{"compound": "CoMnMoO6", "space_group": "#113", "method": "PBE+U", "density [g/cm³]": 5.29, "states at Fermi level [per eV per atom]": 0.05}
{"compound": "Ag3VO4", "space_group": "#121", "method": "r2SCAN", "density [g/cm³]": 6.00, "energy above competing phases [meV/atom]": 37, "cohesive energy [eV/atom]": 4.31}
{"compound": "Cu2HgO4", "space_group": "#88", "method": "PBE", "density [g/cm³]": 8.00, "cohesive energy [eV/atom]": 3.22}
{"compound": "Th2S3", "space_group": "#62", "measured": "density 7.87 g/cm³ (orthorhombic)", "method": "r2SCAN", "density [g/cm³]": 7.92, "energy above competing phases [meV/atom]": 0, "cohesive energy [eV/atom]": 6.38, "states at Fermi level [per eV per atom]": 0.43}
{"compound": "CsLiSO4", "space_group": "#216", "method": "r2SCAN", "density [g/cm³]": 3.12, "energy above competing phases [meV/atom]": 37, "cohesive energy [eV/atom]": 4.39}
{"compound": "Ni2SnTe", "space_group": "#187", "method": "r2SCAN", "density [g/cm³]": 8.68, "cohesive energy [eV/atom]": 3.93, "states at Fermi level [per eV per atom]": 0.43}
{"compound": "NaBeSb", "space_group": "P63/mmc", "measured": "density 3.71 g/cm³ (Ni2In type, directly measured density)", "method": "r2SCAN", "density [g/cm³]": 3.68, "energy above competing phases [meV/atom]": 3, "cohesive energy [eV/atom]": 2.78}
{"compound": "Mn(OH)Cl", "space_group": "Pmn21", "method": "r²SCAN+U+rVV10", "density [g/cm³]": 3.38}
{"compound": "Pb2OF4", "space_group": "C2/c", "method": "r2SCAN", "density [g/cm³]": 6.54, "energy above competing phases [meV/atom]": 149, "cohesive energy [eV/atom]": 3.76}
{"compound": "Hf2Rh2Sn", "space_group": "#127", "system": "spin polarisation off", "method": "r2SCAN", "density [g/cm³]": 12.34, "cohesive energy [eV/atom]": 6.18, "states at Fermi level [per eV per atom]": 0.261}
{"compound": "NiFe2VO6", "space_group": "#7", "method": "r2SCAN", "density [g/cm³]": 5.36}
{"compound": "KVF6", "space_group": "R-3m", "method": "PBE+U", "density [g/cm³]": 2.68}
{"compound": "CsSm2CuSe4", "space_group": "#63", "method": "PBE", "density [g/cm³]": 5.85, "energy above competing phases [meV/atom]": -9}
{"compound": "PbMgSiTe4", "space_group": "#82", "method": "r²SCAN+rVV10", "density [g/cm³]": 5.66, "energy above competing phases [meV/atom]": 64, "cohesive energy [eV/atom]": 3.23}
{"compound": "SrY2BeO5", "space_group": "#140", "method": "r2SCAN", "density [g/cm³]": 5.57, "energy above competing phases [meV/atom]": 5, "cohesive energy [eV/atom]": 6.59}
{"compound": "NaCuO2", "space_group": "#63", "method": "r²SCAN+rVV10", "density [g/cm³]": 3.92, "energy above competing phases [meV/atom]": 21, "cohesive energy [eV/atom]": 3.91}
{"compound": "CrFeP", "space_group": "Pnma", "method": "r2SCAN", "density [g/cm³]": 6.71, "energy above competing phases [meV/atom]": -130, "cohesive energy [eV/atom]": 4.36}
{"compound": "SrCrO2", "space_group": "#63", "method": "r²SCAN+U", "density [g/cm³]": 4.85}
{"compound": "NbNS", "space_group": "Pmmn", "method": "r2SCAN", "density [g/cm³]": 4.29, "energy above competing phases [meV/atom]": 52}
{"compound": "NaTi2Se2S", "space_group": "#164", "method": "r2SCAN", "density [g/cm³]": 4.51, "cohesive energy [eV/atom]": 4.51, "states at Fermi level [per eV per atom]": 0.22}
{"compound": "RbMnAs", "space_group": "#129", "method": "r²SCAN+rVV10", "density [g/cm³]": 4.58, "energy above competing phases [meV/atom]": -153, "cohesive energy [eV/atom]": 3.11}
{"compound": "KVWCl6", "space_group": "#149", "method": "r²SCAN+U+rVV10", "density [g/cm³]": 3.34, "energy above competing phases [meV/atom]": 8}
{"compound": "CsK4CuSb2", "space_group": "#166", "method": "r²SCAN+rVV10", "density [g/cm³]": 3.41, "energy above competing phases [meV/atom]": 10, "cohesive energy [eV/atom]": 2.27}
{"compound": "NaPt", "space_group": "P63/mmc", "method": "r²SCAN+rVV10", "density [g/cm³]": 9.41, "energy above competing phases [meV/atom]": 82, "cohesive energy [eV/atom]": 3.81, "states at Fermi level [per eV per atom]": 0.32}
{"compound": "MnFeO4", "space_group": "#109", "method": "r²SCAN+U", "density [g/cm³]": 5.04, "energy above competing phases [meV/atom]": 88}
{"compound": "BaSrAl4O8", "space_group": "#44", "method": "r2SCAN", "density [g/cm³]": 3.96, "energy above competing phases [meV/atom]": -14, "cohesive energy [eV/atom]": 6.26}
{"compound": "LiMnCoSi", "space_group": "#216", "method": "PBE", "density [g/cm³]": 5.54, "energy above competing phases [meV/atom]": 76, "cohesive energy [eV/atom]": 4.06, "states at Fermi level [per eV per atom]": 0.41}
{"compound": "ScTiO3", "space_group": "#148", "method": "r2SCAN", "density [g/cm³]": 4.22, "energy above competing phases [meV/atom]": 57, "cohesive energy [eV/atom]": 6.90}
{"compound": "Sr2ScPaO6", "space_group": "Fm-3m", "system": "no spin", "method": "r2SCAN", "density [g/cm³]": 6.03, "cohesive energy [eV/atom]": 6.66}
{"compound": "Mg5SiSb2", "space_group": "I-4m2", "method": "r²SCAN+rVV10", "density [g/cm³]": 3.14, "energy above competing phases [meV/atom]": 18, "cohesive energy [eV/atom]": 2.80}
{"compound": "RbBi3O4I2", "space_group": "#38", "method": "r2SCAN", "density [g/cm³]": 7.15, "energy above competing phases [meV/atom]": 37, "cohesive energy [eV/atom]": 3.44}
{"compound": "BeP2O6", "space_group": "#122", "method": "r2SCAN", "density [g/cm³]": 2.53, "energy above competing phases [meV/atom]": -98, "cohesive energy [eV/atom]": 5.55}